DFT results

Task: estimate the PW6B95-D3(BJ)//ωB97X-D3(BJ) result for the reactant complex of the gas-phase abstraction Mo(PhEt)2 + CH3 → Mo(cyclo[C(CH2CH2)CHCHCHCHCH])(PhEt) + CH4 (doublet; PhEt: ethylbenzene) (remark: not checked against measurements).
Answer: enthalpy at 298 K relative to the separated reactants -6.3 kJ/mol

Q: What does ωB97M-V//ωB97X-D3(BJ) give for the product complex in the WOF3 + SiCl3F abstraction channel of the gas-phase WOF4 + SiCl3 reaction (doublet) (remark: not checked against measurements; strong spin-orbit coupling is left out)?
A: The enthalpy at 298 K relative to the separated reactants is -153.4 kJ/mol.

Task: estimate the ωB97M-V//ωB97X-D3(BJ) result for the reactant complex of the gas-phase protolysis ScBr3 + CH3C(O)OH → Sc(CH3C(O)O)Br2 + HBr (singlet) (remark: not checked against measurements).
Answer: enthalpy at 298 K relative to the separated reactants -166.7 kJ/mol

Q: What does r²SCAN-D4//ωB97X-D3(BJ) give for the reactant complex of the gas-phase addition MoO2(acac)2 + N2H4 → MoO(NH2NH)(acac)2(OH) (singlet; acac: acetylacetonate) (remark: not checked against measurements)?
A: The enthalpy at 298 K relative to the separated reactants is -34.6 kJ/mol.

Task: estimate the r²SCAN-D4//ωB97X-D3(BJ) result for the reactant complex of the gas-phase ligand exchange V(N(CH3)2)4 + AlCl3 → V(N(CH3)2)3Cl + Al(N(CH3)2)Cl2 (doublet) (remark: not checked against measurements).
Answer: enthalpy at 298 K relative to the separated reactants -170.5 kJ/mol

Task: estimate the PW6B95-D3(BJ)//ωB97X-D3(BJ) result for the product complex of the gas-phase protolysis Ni(EtCp)2 + CH3OH → Ni(CH3O)(EtCp) + EtCpH (triplet; EtCpH: 1-ethylcyclopentadiene) (remark: not checked against measurements).
Answer: enthalpy at 298 K relative to the separated reactants 57.2 kJ/mol

Q: What does r²SCAN-D4//ωB97X-D3(BJ) give for the product complex of the gas-phase silylation MnCp2 + SiH4 → Mn(SiH3)Cp + CpH (sextet) (remark: not checked against measurements; a ground state's spin is unsure)?
A: The enthalpy at 298 K relative to the separated reactants is 70.9 kJ/mol.

Q: What does PBE0-D3(BJ)//ωB97X-D3(BJ) give for the product complex of the gas-phase ligand exchange Hf(N(CH3)2)4 + AlH(CH3)2 → HfH(N(CH3)2)3 + Al(N(CH3)2)(CH3)2 (singlet) (remark: not checked against measurements)?
A: The enthalpy at 298 K relative to the separated reactants is -158.9 kJ/mol.